Calculated properties

crystal  space group  system  theory  remark  result
HgSbP  Cm  -0.8% uniaxial strain along [010]  rVV10  without LO-TO splitting  top optical phonon 328 cm⁻¹
MgZnSSe  R3m  -  DFT-r2SCAN  -  lattice constant a 4.002 Å; lattice constant c 39.37 Å; density 3.662 g/cm³; mean distance to the nearest neighbour 2.417 Å; shortest distance from Zn to its first shell of neighbours 2.336 Å; longest distance from Zn to its first shell of neighbours 2.458 Å
Ag2SrCdCl6  R3  -  DFT-r2SCAN  -  lowest optical phonon at the zone centre (negative if imaginary) 43.34 cm⁻¹
orthorhombic BiInO4  Cmmm  (001) biaxial strain, ε = -0.75%  SevenNet-l3i5 (machine-learned potential)  -  volume 13.8 Å³ per atom